Ag2OF (space group P2/m) was studied in DFT-r2SCAN, where its formation enthalpy equals -0.6 eV/atom. Within DFT-r2SCAN, MoCu6 (space group P-1) is found to have a formation enthalpy of 0.0 eV/atom. CaCuNiTe3 (space group P3) was studied in DFT-r2SCAN, where its formation enthalpy equals -0.7 eV/atom. NaCa2Ni2O6 (space group C2/c) was studied in r²SCAN+U, where its formation enthalpy equals -1.9 eV/atom. Within DFT-r2SCAN, arsenopyrite-type FeAsTe is found to have a formation enthalpy of -0.1 eV/atom. Co2Hf2NbN5 (space group P1) was studied in DFT-r2SCAN, where its formation enthalpy equals -1.1 eV/atom. CoPd5ZnS2 (space group I-4m2) was studied in DFT-PBEsol, where its formation enthalpy equals -0.3 eV/atom. Within DFT-r2SCAN, Sc2NbO5 (space group Pbcn) is found to have a formation enthalpy of -3.4 eV/atom. CoNi7 (space group Im-3m) was studied in DFT-r2SCAN, where its formation enthalpy equals 0.1 eV/atom. Ge3As2Se3 (space group P2) was studied in r²SCAN+rVV10, where its formation enthalpy equals -0.2 eV/atom. Ti10NbW2MoN14 (space group P1) was studied in DFT-r2SCAN, where its formation enthalpy equals -1.5 eV/atom. Ba2La2NiAs4 (space group P2/m) was studied in DFT-r2SCAN, where its formation enthalpy equals -1.3 eV/atom. Ta2O2N (space group P1) was studied in DFT-r2SCAN, where its formation enthalpy equals -2.2 eV/atom. Within DFT-r2SCAN, Lu3InO (space group Pm-3m) is found to have a formation enthalpy of -1.4 eV/atom. Within DFT-r2SCAN, Cu3HfO5 (space group Cm) is found to have a formation enthalpy of -1.6 eV/atom. Within DFT-r2SCAN, Ga2HfO3 (space group P2_1/c) is found to have a formation enthalpy of -2.4 eV/atom. Within DFT-r2SCAN, Rh3Be2As (space group P-3m1) is found to have a formation enthalpy of -0.5 eV/atom. Within r²SCAN+U+rVV10, FeNbO2F4 (space group Pc) is found to have a formation enthalpy of -2.8 eV/atom. BeGaSiP3 (space group P2221) was studied in r²SCAN+rVV10, where its formation enthalpy equals -0.5 eV/atom. Within DFT-r2SCAN, Ir3InB2 (space group P-62m) is found to have a formation enthalpy of -0.3 eV/atom. Within DFT-r2SCAN, Ba3RuP3 (space group P-1) is found to have a formation enthalpy of -1.1 eV/atom. Within DFT-r2SCAN, SrMgFe2 (space group P4/nmm) is found to have a formation enthalpy of 0.0 eV/atom. Fe5AgSe2 (space group Cmcm) was studied in r²SCAN+rVV10, where its formation enthalpy equals -0.1 eV/atom. Within DFT-r2SCAN, YSiO2N (space group Pnma) is found to have a formation enthalpy of -2.6 eV/atom.